Simulation summary

| formula | system | functional | remark | initial-state Ga 2p binding energy shift due to the defect, for a single atom 1.5 Å from the defect centre [eV] | initial-state O 1s binding energy shift due to the defect, for a single atom 2.5 Å from the defect centre [eV] | initial-state O 1s binding energy shift due to the defect, for a single atom 2.7 Å from the defect centre [eV] | initial-state N 1s core-electron binding energy shift (ΔCEBE) induced by the defect on one atom lying 2.9 Å from its centre, the lower in value of 2 classes at that radius [eV] | initial-state ΔBE(N 1s) due to the defect (single atom, higher ΔBE of 2 site types 2.9 Å from defect center) [eV] | initial-state Si 2p core-electron binding energy shift (ΔCEBE) induced by the defect on one atom lying 2.9 Å from its centre, the lower in value of 2 classes at that radius [eV] |
|---|---|---|---|---|---|---|---|---|---|
| SiO2/GaN structure with polar interfaces | O vacancy with added H (charge -1; 0.9 Å into the amorphous SiO2 from the interface at the Ga face (0001) of GaN; nearest its centre are H at 0.0 Å, Ga at 1.5 Å and O at 2.5 Å) in a stack | PBEsol on HSE06 geometries | atoms' shifts narrowly missed their lab check; one small model of the interface; atoms move off their sites | -1.35 | -0.45 | -0.38 | -0.92 | -0.73 | -0.58 |